PbBeSiO₄ (Cc) | PBE | computed Eg^dir: 4.07 eV
RbLa(O₂)₂ (I4/mcm), nonmagnetic calculation | HSE06 | computed Eg^dir: 5.14 eV | density: 4.23 g/cm3
HfNF (P4/nmm) | HSE06 | computed Eg^dir: 3.65 eV
LiZnAuS₂ (Pccm) | HSE06 | computed Eg^dir: 3.12 eV
TmTaO4 (P2/c) | HSE06 (remark: 4f levels left out) | computed Eg^dir: 6.20 eV
β-Ga₂Se₃ | r²SCAN+rVV10 | computed Eg^dir: 1.63 eV [expt.: band gap 1.98 eV (β, 300 K, electrical)]
Mg₁₉Al₆O₂₈ (R3̄m) | r²SCANh | computed Eg^dir: 6.62 eV | density: 3.63 g/cm3
Li₅Lu₅Mg₂O₁₂ (F222) | r²SCANh | computed Eg^dir: 5.86 eV | density: 7.11 g/cm3 | decomposition energy ΔEd (compound minus competing phases): 46 meV/atom